First-principles data

Crystal  Symmetry  System  Functional  Calculated bandgap [eV]
monoclinic VZrTiTe6  Cm  +1.6% biaxial strain in the (001) plane  r²SCAN+rVV10  0.0
rhombohedral Al2Co3Ti3  R32  -  PBEsol  0.0